First-principles data

With DFT-PBEsol, we obtain for tetragonal (P42/nmc) ZrO2 with V on 12.5% of the cation sites and N on 6.25% of the anion sites (stress-free, one quasi-random Zr28V4O60N4 cell) (remark: not checked against measurements; the tetragonal cell is distorted, and is tetragonal only on average) a shortest edge length of the pseudo-cubic unit cell of 5.046 Å, an intermediate pseudocubic lattice parameter of 5.051 Å and a longest pseudocubic lattice constant of 5.238 Å.

With DFT-r2SCAN, we obtain for an In atom (bonded to 6 O; 3.91 Å from the defect) at interstitial H (charge -1; as H on metal; nearest metals In at 1.8 Å, Zn at 2.1 Å, In at 2.8 Å, Ga at 3.1 Å and Zn at 3.3 Å) in amorphous InGaZnO4 (cooled at 270 K/ps) (remark: not checked against measurements; a learned potential made the glass; usually not the lowest form at this charge; includes a lasting rearrangement of the glass; without the cell's charged background, about 0.2 eV higher per unit of positive charge; with the core hole its sign may differ) an initial-state ΔBE(In 1s) vs. the In mean in the defect-free film of -0.54 eV and an In 1s binding energy shift without final-state effects, relative to the same atom in the absence of the defect of 0.03 eV.

Calculations on a Cl atom (bonded to Hf, and to Al of the surface; one of 2 alike) of intact adsorbed HfCl4 on AlN (0001) face with adsorbed fluorine (F/top-layer Al atomic ratio = 0.75) (at a coverage of 1.00/nm²) with HSE06 ΔSCF on r2SCAN+rVV10 geometries (remark: not checked against measurements; the slab has an unscreened polarization field; a bond of the surface opens) yield a Cl 2p3/2 BE shift (reference: Cl attached to Hf in HfCl4 vapor) of -0.48 eV.

Calculations on the reaction O-H* + HfCl4 → O-HfCl3* + HCl at a full inhibitor layer of 2,2,6,6-tetramethyl-3,5-heptanedione (enol) (bound by Hthd + OH* → C11H19O2* + H2O; 1.4 per nm²) on a-SiO2 with a surface OH coverage of 4.1 per nm² (surface cell area 1.45 nm², p = 10 Pa) with transition-state theory on HSE06-D3(BJ)//r2SCAN+rVV10 (remark: not checked against measurements; a higher saddle may lie on the way; an unconfirmed saddle; one patch of a glass that a learned potential made; the reference layer relaxed to a lower form; the slab has a lower form; with estimated vibrations) yield a kB T² d ln k/dT for the reaction from the adsorbed state at 250 °C of 0.68 eV, a log10[k(250 °C)/s⁻¹] for the adsorbed precursor state reacting of 6.5, a log10 of the backward rate constant (s⁻¹) at 250 °C of 10.6 and a log10 of the reaction probability per surface collision at 250 °C of -1.4.

Calculations on the dissociative (e,2e) reaction of gas-phase CrCl leading to Cl⁺ and atomic Cr with PBE0-D3(BJ)//ωB97X-D3(BJ) (remark: not checked against measurements) yield a thermodynamic threshold energy at 0 K of 16.74 eV.

With DFT-HSE06, we obtain for H_i–B_Ge in zincblende GeSi (an ordered alloy, charge -1, spin 1/2, about C3v symmetry, nucleus: H with 1 B at 1.32 Å and 1 Si at 1.75 Å, part of the defect, 1.75 Å from the atom with the most spin) (remark: this charge is never the stable one; probably depends on the cell's size) an eigenvalue of A(¹H) closest to zero of -1.63 MHz, an intermediate-magnitude principal value of the ¹H hyperfine tensor of -43.2 MHz and a strongest principal component of the ¹H hyperfine interaction of -43.2 MHz.

Calculations on the reaction H2O* + F* → HF* + OH* on Mo(110) precovered with 10.7 F per nm² (1.12 nm² cell) with optB88-vdW//rev-vdW-DF2 (remark: the same calculation in rev-vdW-DF2 missed its lab check on clean surfaces' barriers; the layer rearranges into a higher form than its reference, and a lower one may exist; the layer has a lower arrangement that the search missed) yield a barrier height from the separately adsorbed reactants of 0.77 eV.

With CCSD(T)//ωB97X-D3(BJ), we obtain for the gas-phase ion-pair formation e⁻ + ZrCl(NMe2) → Zr(NMe2)⁺ (rearranged) + Cl⁻ + e⁻ (remark: not checked against measurements; a ground state's spin is unsure) a thermodynamic threshold energy at 0 K of 7.43 eV.

Calculations on a pair of neutral Si and Ta atoms in vacuum (Φ = V/VC, with VC the bare-nucleus Coulomb repulsion, lowest electronic state found) with scalar-relativistic r2SCAN (remark: not checked against measurements; lacks spin-orbit coupling, which matters here) yield a Coulomb screening function at an internuclear distance of 1.5 Å of 0.00112, a Coulomb screening function at an internuclear distance of 1.6 Å of 0.000631, a Coulomb screening function at an internuclear distance of 1.8 Å of 1.3e-06, a Coulomb screening function at an internuclear distance of 2 Å of -0.000325 and a Coulomb screening function at an internuclear distance of 2.2 Å of -0.000475.

With DFT-r2SCAN, we obtain for an O2 molecule at an interstitial site in amorphous InGaZnO with an In:Ga:Zn ratio of 4:2:3 (charge 0, as a triplet O2 molecule, with O bonded to Zn at 2.35 Å, and O bonded to Zn at 2.41 Å) (remark: a learned potential made the glass) an O–O bond length of 1.216 Å, a highest harmonic LVM wavenumber of the defect in a rigid host of 1478 cm⁻¹ and an average Bader charge of those O atoms of -0.10 e.

Calculations on a step-edge kink (close-packed B step with triangular microfacets) on the (111) facet of cubic Rh [No. 225] (from the unreconstructed (9 11 5) vicinal surface, kink spacing 6.7 Å, terrace width 7.7 Å) with DFT-PBEsol (remark: the same calculation in r2SCAN+rVV10 missed its lab check) yield a kink energy of 292 meV, an average distance between independent, thermally generated kinks as estimated at 25 °C of 11000 nm, an average distance between independent, thermally generated kinks as estimated at 200 °C of 170 nm and an average distance between independent, thermally generated kinks as estimated at 400 °C of 21 nm.

Calculations on an H atom (of a hydroxyl; nearest O at 0.983 and 2.01 Å; its O has Zn at 2.00 Å (which has 4 O), Zn at 2.07 Å (4 O), In at 2.22 Å (5 O)) at an O vacancy holding two H (charge +2; as one H on metal and a hydroxyl; the missing O was bonded to 1 In and 3 Zn; nearest metals Zn at 1.9 Å, Zn at 2.2 Å, In at 2.3 Å, Zn at 2.8 Å and Zn at 3.1 Å) in amorphous In-Zn mixed oxide with a molar In-to-Zn ratio of 1:5 with LAK on r2SCAN geometries (remark: such values missed their lab check, which had only other elements; a learned potential made the glass) yield a ²H C_Q of 0.240 MHz and a quadrupole asymmetry parameter η of 0.06.

Calculations on the reaction HfCl4 → HfCl3* + Cl* at a full inhibitor layer of trimethoxy(phenyl)silane (bound by SiPh(OMe)3 → SiC9H13O3* + ½ H2; 1.3 per nm²), less one molecule per cell, on bare tungsten(110) (surface cell area 1.48 nm², p = 10 Pa) with transition-state theory on optB88-vdW//r2SCAN+rVV10 (remark: not checked against measurements; the product can fall back, so it assumes a further step that takes 1 s; with estimated vibrations) yield a log10 of the net rate per site in s⁻¹ at 150 °C, ignoring competing reactions of -0.1, a log10 of the net rate per site in s⁻¹ at 250 °C, ignoring competing reactions of 0.0 and a log10 of the net rate per site in s⁻¹ at 350 °C, ignoring competing reactions of 0.1.

Calculations on gallium at the coincidence-lattice interface between the (111) face of Cu and the (0001) face of Ru (replacing one Cu atom 3.2 Å from the interface, one solute per 0.72 nm², 13:12 commensurate surface cells, twist angle 16.1°, in-plane strains of -2.7% and -2.7% in Ru) with DFT-r2SCAN (remark: not checked against measurements; an idealized interface, with no sites tried inside the Ru) yield a dopant or impurity segregation energy, bulk Cu substitutional site as zero (negative if trapped) of -0.02 eV.

With PBE0-D3(BJ)/SMD//B3LYP-D4, we obtain for the aqueous-phase reaction between HF and SiH3(OH) forming SiH3F and H2O (1 molar in pure water, molecules treated as undissociated, explicit solvent omitted) (remark: checked against only a few measurements; the continuum hydrates HF too weakly) a change in Gibbs energy on reaction at 25 °C of -30.3 kJ mol⁻¹.

Calculations on the gas-phase RhCl(CO)2 + AlH3 ligand-exchange product complex before dissociation into RhH(CO)2 and AlH2Cl (singlet state) with PW6B95-D3(BJ)//ωB97X-D3(BJ) (remark: not checked against measurements) yield a relative enthalpy at 298 K (vs. separated reactants) of -280.2 kJ mol⁻¹.

Calculations on orthorhombic CaAg intermetallic [No. 63] ((100) single crystal, in-plane transport perpendicular to [001], fully diffuse surface scattering (p = 0)) with r2SCAN + a Boltzmann size-effect model (remark: not checked against measurements; its bulk resistivity comes from a calculation that missed its lab check) yield a ρ_film (5 nm, 295 K) of 23.8 uOhm cm, a ρ_film (10 nm, 295 K) of 18.6 uOhm cm and a ρ_film (20 nm, 295 K) of 15.9 uOhm cm.

Calculations on adsorbed AlH(CH3)2 on Al/Sc-terminated Al3Sc(111) with detailed balance with unit sticking on r2SCAN+rVV10//rev-vdW-DF2 (remark: the same calculation in rev-vdW-DF2 missed its lab check on binding energies; some starts fell apart, so it may be short-lived) yield a log10(k_des/s⁻¹) at 200 °C of -1.2, a log10(k_des/s⁻¹) at 300 °C of 2.0 and a log10(k_des/s⁻¹) at 400 °C of 4.2.

Calculations on interstitial C in monoclinic HfO2 [P21/c] (charge +1, C1 symmetry, local vibrational mode: the 2nd highest of 2, an asymmetric O-C-O stretch) with HSE06 at r2SCAN's lattice (remark: its lab check passed, but had no case like this) yield a harmonic frequency of 946 cm⁻¹.

Calculations on the aqueous-phase hydrolysis of the In-O linkage by H3O⁺ in the In(OH)2(H2O)-OIn(OH)2(H2O) cluster representing In2O3 (hydrolysis in 1 M etchant with 3 extra explicit solvent waters) with ωB97M-V/C-PCM//B3LYP-D4 (remark: this method missed its lab check; the metal has fewer neighbors than in many solids, so may react far more easily than its film; the metal may hold too few waters; ωB97M-V's barriers on metals are below measured ones; forms with a further bridge, which can be much lower, were left out) yield an overall free-energy barrier ΔG‡ (25 °C, largest climb from the reactants or any earlier minimum) of 65.8 kJ mol⁻¹ and a per-bond log10 TST rate (rate in s⁻¹) for 1 M etchant at T = 25 °C of 1.3.

Calculations on gaseous Re(NMe2) (name: (dimethylamido)rhenium) with binary-encounter-Bethe (BEB) theory on Hartree-Fock orbitals with an ωB97M-V threshold (remark: not checked against measurements; Hartree-Fock's electronic state may differ from DFT's) yield a total electron-impact ionization cross section at 8 eV of 0.296 Å², a total electron-impact ionization cross section at 10 eV of 1.04 Å², a total electron-impact ionization cross section at 12 eV of 1.94 Å², a total electron-impact ionization cross section at 15 eV of 3.48 Å², a total electron-impact ionization cross section at 20 eV of 6.31 Å² and a total electron-impact ionization cross section at 30 eV of 10.1 Å².

Calculations on an F atom (bonded to Si of the surface; accepting an H bond from O; one of 2 alike) of reacted XeF2 (split into Xe (with no bond to the surface) and 2 × F (on Si)) on Si(100)-(2×1) slab with one OH at the same end of every dimer in a row and one H at the opposite end (at a coverage of 0.85/nm²) with r2SCAN+rVV10 (remark: other products may be lower) yield a bond length between adsorbate F and surface Si of 1.62 Å, a H···A hydrogen-bond length (accepted from O) of 2.14 Å and a z coordinate relative to the highest non-hydrogen atom of the slab without adsorbate of 0.0 Å.

With rev-vdW-DF2, we obtain for the reaction Ru(acac)3* → Ru(CH3C(O)CC(CH3)O)(acac)2* + H* on Al-terminated RuAl(100) precovered with 1.2 acac per nm² (1.61 nm² cell, acac: acetylacetonate) (remark: this method missed its lab check on clean surfaces' barriers; the barrier may be too high, as the path starts above the reactants' lowest state; any barrier to entering the layer is left out) a transition-state energy relative to the gas-phase reactant of -1.51 eV.

With r2SCAN with spin–orbit coupling, we obtain for cubic CaAu5 intermetallic [No. 216] (r2SCAN lattice parameters and atomic positions) a specific Sharvin conductance, (001) plane of 0.373 ×10¹⁵ S/m², a specific Sharvin conductance, (110) plane of 0.378 ×10¹⁵ S/m² and a specific Sharvin conductance, (111) plane of 0.380 ×10¹⁵ S/m².